{"compound": "GeSi3C4", "space_group": "Pm", "method": "DFT (PBE)", "remark": "doubtful: it includes the strain energy of another functional's geometry", "formation energy per atom [eV/atom]": 0.64}
{"compound": "BiSbS₃", "space_group": "#5", "method": "DFT-LDA", "remark": "doubtful: it relaxed to a cell whose proportions differ from the given one's by over 8%", "formation energy per atom [eV/atom]": -0.38}
{"compound": "InSc₂AlN₄", "space_group": "#123", "method": "SevenNet-0 (machine-learned potential)", "formation energy per atom [eV/atom]": -1.11}
{"compound": "AuCu₂Cl₃", "space_group": "#164", "method": "DFT (PBE)", "remark": "doubtful: it includes the strain energy of another functional's geometry", "formation energy per atom [eV/atom]": -0.11}
{"compound": "NbTaK₂O₆", "space_group": "#225", "method": "DFT-LDA", "remark": "doubtful: it includes the strain energy of another functional's geometry", "formation energy per atom [eV/atom]": -3.00}
{"compound": "Zn₃SiS", "space_group": "#156", "method": "DFT-LDA", "remark": "doubtful: it includes the strain energy of another functional's geometry", "formation energy per atom [eV/atom]": -0.08}
{"compound": "Hf₂TaC₃", "space_group": "#71", "method": "SCAN", "remark": "doubtful: it includes the strain energy of another functional's geometry", "formation energy per atom [eV/atom]": -0.99}
{"compound": "B₃P₂As", "space_group": "#44", "method": "PET-OMat-S+D3(BJ) (machine-learned potential)", "formation energy per atom [eV/atom]": -0.31}
{"compound": "GeSb₂Se₄", "system": "2D slab", "method": "PET-MAD-S 1.6 (machine-learned potential)", "remark": "doubtful: it includes the strain energy of another functional's geometry", "formation energy per atom [eV/atom]": -0.20}
{"compound": "CdTi₂N₂", "space_group": "#99", "method": "RPBE", "formation energy per atom [eV/atom]": -0.72}
{"compound": "SnZnF₆", "space_group": "#6", "method": "SevenNet-0+D3(BJ) (machine-learned potential)", "formation energy per atom [eV/atom]": -2.26}
{"compound": "TaN", "space_group": "#186", "method": "SCAN", "remark": "doubtful: it includes the strain energy of another functional's geometry", "formation energy per atom [eV/atom]": -0.87, "experimental value": "TaN (hexagonal): formation enthalpy = -252.5 kJ/mol"}
{"compound": "Fe₁₁KO₁₇", "space_group": "#160", "method": "PBE+U", "formation energy per atom [eV/atom]": -1.72}
{"compound": "TiYO₃", "space_group": "#221", "method": "DFT (PBE)", "formation energy per atom [eV/atom]": -2.97}
{"compound": "AlAg₅La₂", "space_group": "#166", "method": "DFT (PBE)", "formation energy per atom [eV/atom]": -0.24}
{"compound": "Ti2TaNbN4", "space_group": "R3m", "method": "DFT-LDA", "remark": "doubtful: it includes the strain energy of another functional's geometry", "formation energy per atom [eV/atom]": -2.00}
{"compound": "langasite-type Sr₃Al₃Si₂TaO₁₄", "method": "SevenNet-l3i5+D3(BJ) (machine-learned potential)", "formation energy per atom [eV/atom]": -3.13}
{"compound": "NiAgCu4Al2", "space_group": "R3m", "method": "PET-OMat-S (machine-learned potential)", "formation energy per atom [eV/atom]": -0.15}
{"compound": "TiSi2O6", "space_group": "C2", "method": "r2SCAN meta-GGA", "remark": "doubtful: it includes the strain energy of another functional's geometry", "formation energy per atom [eV/atom]": -3.09}
{"compound": "CoMnF₂Cl₂", "space_group": "#65", "method": "DFT (PBE)", "formation energy per atom [eV/atom]": -1.36}
{"compound": "CaSbBr", "space_group": "#69", "method": "PET-MAD-S 1.6 (machine-learned potential)", "formation energy per atom [eV/atom]": -1.31}
{"compound": "Cr₃W₃B", "space_group": "#227", "method": "DFT (PBE)", "formation energy per atom [eV/atom]": 0.00}
{"compound": "SnHfSr₂O₆", "space_group": "#123", "method": "DFT (PBEsol)", "formation energy per atom [eV/atom]": -2.90}
{"compound": "rock-salt GeS", "space_group": "#225", "method": "MACE-MPA-0 (machine-learned potential)", "formation energy per atom [eV/atom]": -0.20, "experimental value": "GeS (orthorhombic, Pnma): formation enthalpy = -69 kJ/mol, or -0.358 eV/atom"}
{"compound": "ReWSeTe₃", "space_group": "#156", "method": "r²SCAN+rVV10", "remark": "doubtful: it includes the strain energy of another functional's geometry", "formation energy per atom [eV/atom]": -0.02}
{"compound": "Ga₄Co₄La₃", "space_group": "#71", "method": "DFT (PBE)", "formation energy per atom [eV/atom]": -0.29}
{"compound": "InAl₅P₆", "space_group": "#157", "method": "RPBE", "formation energy per atom [eV/atom]": -0.55}
{"compound": "Ga₂Ir₂Y₃Sb₂", "space_group": "#12", "method": "DFT (PBEsol)", "formation energy per atom [eV/atom]": -0.77}
{"compound": "CrSi", "space_group": "#221", "method": "DFT (PBE)", "formation energy per atom [eV/atom]": -0.04, "experimental value": "CrSi (P213): formation enthalpy = -15 kcal/mol (298 K)"}
{"compound": "BeCd2HgS4", "space_group": "Pm", "method": "revPBE", "formation energy per atom [eV/atom]": -0.58}
{"compound": "Pd₂SeTe", "space_group": "#187", "method": "PET-OMAD-S (machine-learned potential)", "formation energy per atom [eV/atom]": -0.32}
{"compound": "NiRuSi₂", "space_group": "#4", "method": "DFT (PBE)", "remark": "doubtful: it includes the strain energy of another functional's geometry", "formation energy per atom [eV/atom]": -0.57}